Computed values

added Ti atom in a-HfAl₂O₅, charge q = +4, E_F − E_VBM = E_g/2, mean of the per-cell minimum-energy sites by DD-PBE0 on r2SCAN geometries (remark: not checked against measurements; a learned potential made the glass; the glass settled further in some cells) → solution energy relative to an isolated Ti atom -8.34 eV
MoN (Pnma), Be replacing N, chemical potentials bounded by the elemental phases or spontaneous vacancy formation, competing compounds not considered by DFT (r2SCAN) (remark: not checked against measurements; the perfect host can distort, which makes this less sure) → Be impurity formation energy in the Mo-rich limit, referenced to bulk Be 2.25 eV, Be impurity formation energy in the N-rich limit, referenced to bulk Be 3.28 eV
OsAl (Pm-3m), Ta replacing Os, chemical potentials bounded by the elemental phases or spontaneous vacancy formation, competing compounds not considered by optB86b-vdW on r2SCAN geometries (remark: not checked against measurements) → Ta impurity formation energy in the Os-rich limit, referenced to bulk Ta 0.41 eV, Ta impurity formation energy in the Al-rich limit, referenced to bulk Ta -0.33 eV
Ta₄N₅ (I4/m), B at a vacancy trap on the N sublattice, ground-state N site, CN of B = 5 Ta, including the cost of creating the vacancy, B from α-rh. B, removed N to its elemental standard state by PBEsol on rescaled r2SCAN geometries (remark: not checked against measurements) → solution energy E_sol excluding zero-point energy 2.55 eV